Calculated properties

orthorhombic intermetallic Eu3Fe2Sn3 (Cmcm, no. 63)
functional: PBE+U
formation energy per atom: -0.26 eV per atom

tetragonal Cs2PbCdCl6 (cesium lead cadmium chloride) (P4/mmm, no. 123)
functional: PW91
remark: doubtful: it includes the strain energy of another functional's geometry
formation energy per atom: -1.55 eV per atom